Calculated properties

InAl2AsSb2 (Imm2), (010) surface, 12.9 Å film | SG4 | electron affinity χ 4.13 eV
In₂GaPSb₂ (#156) | r2SCAN+rVV10 (remark: doubtful: it includes the strain energy of another functional's geometry) | heat of formation -0.20 eV per atom